DFT results

Calculations on Np2Ir3Pb (space group P63/mmc) with r2SCAN yield a cell volume per atom of 20 Å³ per atom.
Experimentally, NaMnCl3 (R-3) has a formation enthalpy of -214.5 kcal/mol (298 K, solution calorimetry). Calculations on NaMnCl3 (space group I-4) with r2SCAN+U yield a formation energy per atom of -1.7 eV per atom.
Calculations on LaGdCuO4 (space group Cmcm) with r2SCAN yield a density ρ of 7.39 g/cm^3, an energy above the convex hull of competing phases of 11 meV per atom and an E_coh per atom of 6.18 eV per atom.
With PBE, we obtain for EuCr2SiB5 (space group Imm2) a bulk modulus B0 of 192 GPa.
When LaSi2 (I41/amd) is measured, the formation enthalpy is -183 kJ/mol (298 K). With r2SCAN, we obtain for LaSi2 (space group P6/mmm) a formation energy per atom of -0.7 eV per atom.
Calculations on TlAgSe (space group Pnma) with HSE06 yield a calculated Eg of 1.1 eV.
With r2SCAN, we obtain for TlRa2PaO6 (space group C2/m) a first-step weight loss due to O2 release of 2.4 %.
With r2SCAN, we obtain for Mo3S4 (space group P63/m) a net spin moment of 0.2 μ_B/atom.